Simulation summary

DFT (LDA) run on SrAg₂S₂ [P-3m1, No. 164] finished: bulk modulus = 73 GPa